Calculated properties

Q: What does transition-state theory on RPBE with r2SCAN+rVV10's prefactor give for an isolated Os adatom on Pt(100) (remark: the same calculation in r2SCAN+rVV10 missed its lab check on barriers; the adatom is metastable, as it's lower once it enters or rearranges the surface)?
A: The rate per path of hopping in the easiest direction (25 °C) is 5.4e-13 s⁻¹, the rate per path of hopping in the easiest direction (100 °C) is 5e-08 s⁻¹, the rate per path of hopping in the easiest direction (250 °C) is 0.023 s⁻¹ and the rate per path of hopping in the easiest direction (400 °C) is 31 s⁻¹.

Q: What does transition-state theory on RPBE with r2SCAN+rVV10's prefactor give for a single Nb adatom on bare ZrN(100) (remark: the same calculation in r2SCAN+rVV10 missed its lab check on barriers; the program warned about an electronic state)?
A: The rate per path of hopping in the easiest direction (25 °C) is 2.1e-07 s⁻¹, the rate per path of hopping in the easiest direction (100 °C) is 0.0015 s⁻¹, the rate per path of hopping in the easiest direction (250 °C) is 40 s⁻¹ and the rate per path of hopping in the easiest direction (400 °C) is 11000 s⁻¹.

Task: estimate the transition-state theory on PBEsol result for an isolated Nb adatom on Pd(100) (remark: the same calculation in r2SCAN+rVV10 missed its lab check on barriers; the adatom is metastable, as it's lower once it enters or rearranges the surface).
Answer: rate per path of hopping in the easiest direction (25 °C) 5e-19 s⁻¹, rate per path of hopping in the easiest direction (100 °C) 8.1e-13 s⁻¹, rate per path of hopping in the easiest direction (250 °C) 9.7e-06 s⁻¹ and rate per path of hopping in the easiest direction (400 °C) 0.081 s⁻¹

Task: estimate the transition-state theory on r2SCAN+rVV10 with PBEsol's prefactor result for an isolated Co adatom on a pseudomorphic Cu monolayer on Rh(111) (remark: not checked against measurements; the slab's magnetism may be an artefact; the added element's arrangement is assumed; only a scale, as the barrier is under 3 kT).
Answer: rate per path of hopping in the easiest direction (25 °C) 3.6e+11 s⁻¹, rate per path of hopping in the easiest direction (100 °C) 5.5e+11 s⁻¹, rate per path of hopping in the easiest direction (250 °C) 8.8e+11 s⁻¹ and rate per path of hopping in the easiest direction (400 °C) 1.1e+12 s⁻¹

Q: What does transition-state theory on PBEsol with r2SCAN+rVV10's prefactor give for a single Ni adatom on W(110) under 1.5% of biaxial compression (remark: not checked against measurements)?
A: The rate per path of hopping in the easiest direction (25 °C) is 2900 s⁻¹, the rate per path of hopping in the easiest direction (100 °C) is 160000 s⁻¹, the rate per path of hopping in the easiest direction (250 °C) is 1.5e+07 s⁻¹ and the rate per path of hopping in the easiest direction (400 °C) is 1.8e+08 s⁻¹.

Task: estimate the transition-state theory on RPBE with r2SCAN+rVV10's prefactor result for an isolated Cr adatom on Re(0001) (remark: the same calculation in r2SCAN+rVV10 missed its lab check on barriers; functionals disagree on its spin; only a scale, as the barrier is under 3 kT).
Answer: rate per path of hopping in the easiest direction (250 °C) 1.7e+11 s⁻¹ and rate per path of hopping in the easiest direction (400 °C) 2.9e+11 s⁻¹

Task: estimate the transition-state theory on PBEsol with r2SCAN+rVV10's prefactor result for an isolated Sb adatom on H-terminated Si(100)-(2×1) (one H per dimer atom) (remark: the same calculation in r2SCAN+rVV10 missed its lab check on barriers).
Answer: rate per path of hopping in the easiest direction (25 °C) 8.9e-14 s⁻¹, rate per path of hopping in the easiest direction (100 °C) 1.4e-08 s⁻¹, rate per path of hopping in the easiest direction (250 °C) 0.012 s⁻¹ and rate per path of hopping in the easiest direction (400 °C) 24 s⁻¹

Q: What does transition-state theory on RPBE with r2SCAN+rVV10's prefactor give for a single Co adatom on Cu(111) with Ge in a quarter of its top layer (remark: not checked against measurements; the added element's arrangement is assumed)?
A: The rate per path of hopping in the easiest direction (25 °C) is 6.5e+10 s⁻¹.

Task: estimate the transition-state theory on r2SCAN+rVV10 with PBEsol's prefactor result for an isolated O adatom on Zr(0001) (remark: this method missed its lab check on barriers; the slab's magnetism may be an artefact).
Answer: rate per path of hopping in the easiest direction (25 °C) 0.063 s⁻¹, rate per path of hopping in the easiest direction (100 °C) 43 s⁻¹, rate per path of hopping in the easiest direction (250 °C) 75000 s⁻¹ and rate per path of hopping in the easiest direction (400 °C) 4.7e+06 s⁻¹

Q: What does transition-state theory on PBEsol give for a single Sb adatom on monolayer 1T-PtSe2 (remark: the same calculation in r2SCAN+rVV10 missed its lab check on barriers; the prefactor is assumed, and may be tenfold off)?
A: The rate per path of hopping in the easiest direction (25 °C) is 94 s⁻¹, the rate per path of hopping in the easiest direction (100 °C) is 18000 s⁻¹, the rate per path of hopping in the easiest direction (250 °C) is 7.4e+06 s⁻¹ and the rate per path of hopping in the easiest direction (400 °C) is 2.3e+08 s⁻¹.

Task: estimate the transition-state theory on PBEsol with r2SCAN+rVV10's prefactor result for a single Ge atom adsorbed on monolayer MoTe2 (remark: the same calculation in r2SCAN+rVV10 missed its lab check on barriers; the search for paths was incomplete; assumes that the spin changes freely along the path; functionals disagree on its spin; only a scale, as the barrier is under 3 kT).
Answer: rate per path of hopping in the easiest direction (25 °C) 2e+10 s⁻¹, rate per path of hopping in the easiest direction (100 °C) 3.6e+10 s⁻¹, rate per path of hopping in the easiest direction (250 °C) 6.7e+10 s⁻¹ and rate per path of hopping in the easiest direction (400 °C) 9.5e+10 s⁻¹

Task: estimate the transition-state theory on r2SCAN+rVV10 with PBEsol's prefactor result for an isolated Sn adatom on Ti(0001) (remark: this method missed its lab check on barriers; only a scale, as the barrier is under 3 kT).
Answer: rate per path of hopping in the easiest direction (25 °C) 1.1e+12 s⁻¹, rate per path of hopping in the easiest direction (100 °C) 1.2e+12 s⁻¹, rate per path of hopping in the easiest direction (250 °C) 1.4e+12 s⁻¹ and rate per path of hopping in the easiest direction (400 °C) 1.5e+12 s⁻¹

Task: estimate the transition-state theory on PBEsol with r2SCAN+rVV10's prefactor result for an isolated O adatom on the bare InAs(110) surface (remark: the same calculation in r2SCAN+rVV10 missed its lab check on barriers; the saddle lies beneath the surface; the prefactor is assumed, and may be tenfold off).
Answer: rate per path of hopping in the easiest direction (25 °C) 2.9e-12 s⁻¹, rate per path of hopping in the easiest direction (100 °C) 2.4e-07 s⁻¹, rate per path of hopping in the easiest direction (250 °C) 0.094 s⁻¹ and rate per path of hopping in the easiest direction (400 °C) 120 s⁻¹

Task: estimate the transition-state theory on PBEsol result for a single W adatom on Mo(110) with Mn in a quarter of its top layer (remark: not checked against measurements; the added element's arrangement is assumed).
Answer: rate per path of hopping in the easiest direction (25 °C) 1.2e-10 s⁻¹, rate per path of hopping in the easiest direction (100 °C) 3.5e-06 s⁻¹, rate per path of hopping in the easiest direction (250 °C) 0.43 s⁻¹ and rate per path of hopping in the easiest direction (400 °C) 290 s⁻¹

Q: What does transition-state theory on r2SCAN+rVV10 give for a single Pd_ad on clean Al2O3(0001) (α phase) (remark: this method missed its lab check on barriers)?
A: The rate per path of hopping in the easiest direction (25 °C) is 2.2e+07 s⁻¹, the rate per path of hopping in the easiest direction (100 °C) is 2.3e+08 s⁻¹, the rate per path of hopping in the easiest direction (250 °C) is 3.4e+09 s⁻¹ and the rate per path of hopping in the easiest direction (400 °C) is 1.5e+10 s⁻¹.

Q: What does transition-state theory on rev-vdW-DF2 with r2SCAN+rVV10's prefactor give for a single Al adatom on 3%-biaxially-tensile-strained monolayer MoS2 (remark: the same calculation in r2SCAN+rVV10 missed its lab check on barriers)?
A: The rate per path of hopping in the easiest direction (25 °C) is 2.9e+08 s⁻¹, the rate per path of hopping in the easiest direction (100 °C) is 2e+09 s⁻¹, the rate per path of hopping in the easiest direction (250 °C) is 1.8e+10 s⁻¹ and the rate per path of hopping in the easiest direction (400 °C) is 6.1e+10 s⁻¹.

Task: estimate the transition-state theory on HSE06//r2SCAN+rVV10 with r2SCAN+rVV10's prefactor result for a single Cr atom adsorbed on monolayer WSe2 (remark: the same calculation in r2SCAN+rVV10 missed its lab check on barriers; only a scale, as the barrier is under 3 kT).
Answer: rate per path of hopping in the easiest direction (25 °C) 3.8e+11 s⁻¹, rate per path of hopping in the easiest direction (100 °C) 6e+11 s⁻¹, rate per path of hopping in the easiest direction (250 °C) 1e+12 s⁻¹ and rate per path of hopping in the easiest direction (400 °C) 1.3e+12 s⁻¹

Q: What does transition-state theory on HSE06//r2SCAN+rVV10 with r2SCAN+rVV10's prefactor give for a single Mo adatom on 1.5%-biaxially-tensile-strained monolayer WS2 (remark: the same calculation in r2SCAN+rVV10 missed its lab check on barriers; the adatom is metastable, as it's lower once it enters or rearranges the surface; functionals disagree on its spin; only a scale, as the barrier is under 3 kT)?
A: The rate per path of hopping in the easiest direction (25 °C) is 4.6e+11 s⁻¹, the rate per path of hopping in the easiest direction (100 °C) is 6.1e+11 s⁻¹, the rate per path of hopping in the easiest direction (250 °C) is 8.5e+11 s⁻¹ and the rate per path of hopping in the easiest direction (400 °C) is 1e+12 s⁻¹.

Task: estimate the transition-state theory on HSE06//r2SCAN+rVV10 with r2SCAN+rVV10's prefactor result for a single H adatom on bare InP(110) (remark: the same calculation in r2SCAN+rVV10 missed its lab check on barriers).
Answer: rate per path of hopping in the easiest direction (25 °C) 5.7e-09 s⁻¹, rate per path of hopping in the easiest direction (100 °C) 0.00012 s⁻¹, rate per path of hopping in the easiest direction (250 °C) 11 s⁻¹ and rate per path of hopping in the easiest direction (400 °C) 6100 s⁻¹

Task: estimate the transition-state theory on PBEsol with r2SCAN+rVV10's prefactor result for Pd on 1L 1T-HfS2 (one adsorbed atom) (remark: the same calculation in r2SCAN+rVV10 missed its lab check on barriers).
Answer: rate per path of hopping in the easiest direction (25 °C) 0.027 s⁻¹, rate per path of hopping in the easiest direction (100 °C) 18 s⁻¹, rate per path of hopping in the easiest direction (250 °C) 30000 s⁻¹ and rate per path of hopping in the easiest direction (400 °C) 1.8e+06 s⁻¹

Task: estimate the transition-state theory on r2SCAN+rVV10 result for an isolated Fe adatom on Nb(110) (remark: this method missed its lab check on barriers; functionals disagree on its spin).
Answer: rate per path of hopping in the easiest direction (25 °C) 2.6e+07 s⁻¹, rate per path of hopping in the easiest direction (100 °C) 2.4e+08 s⁻¹, rate per path of hopping in the easiest direction (250 °C) 3.1e+09 s⁻¹ and rate per path of hopping in the easiest direction (400 °C) 1.3e+10 s⁻¹

Q: What does transition-state theory on r2SCAN+rVV10 give for a single Ti adatom on Al(111) with both in-plane lattice constants reduced by 1.5% (remark: not checked against measurements)?
A: The rate per path of hopping in the easiest direction (25 °C) is 1.5e+10 s⁻¹ and the rate per path of hopping in the easiest direction (100 °C) is 4.2e+10 s⁻¹.

Task: estimate the transition-state theory on PBEsol result for an isolated Ru adatom on 2 ML of pseudomorphic Ti on Ta(110) (remark: not checked against measurements; the program warned about an electronic state; the added element's arrangement is assumed).
Answer: rate per path of hopping in the easiest direction (25 °C) 31000 s⁻¹, rate per path of hopping in the easiest direction (100 °C) 1.3e+06 s⁻¹, rate per path of hopping in the easiest direction (250 °C) 9.1e+07 s⁻¹ and rate per path of hopping in the easiest direction (400 °C) 9.5e+08 s⁻¹

Task: estimate the transition-state theory on rev-vdW-DF2 result for a single In adatom on diamond(111), with one H on each top C atom (remark: the same calculation in r2SCAN+rVV10 missed its lab check on barriers; a barrier under about 0.01 eV isn't resolved; the prefactor is assumed, and may be tenfold off; only a scale, as the barrier is under 3 kT).
Answer: rate per path of hopping in the easiest direction (25 °C) 5.5e+12 s⁻¹, rate per path of hopping in the easiest direction (100 °C) 7.1e+12 s⁻¹, rate per path of hopping in the easiest direction (250 °C) 1e+13 s⁻¹ and rate per path of hopping in the easiest direction (400 °C) 1.3e+13 s⁻¹

Task: estimate the transition-state theory on RPBE with r2SCAN+rVV10's prefactor result for a single S adatom on Ir(111) (remark: the same calculation in r2SCAN+rVV10 missed its lab check on barriers).
Answer: rate per path of hopping in the easiest direction (25 °C) 110 s⁻¹, rate per path of hopping in the easiest direction (100 °C) 16000 s⁻¹, rate per path of hopping in the easiest direction (250 °C) 4.7e+06 s⁻¹ and rate per path of hopping in the easiest direction (400 °C) 1.1e+08 s⁻¹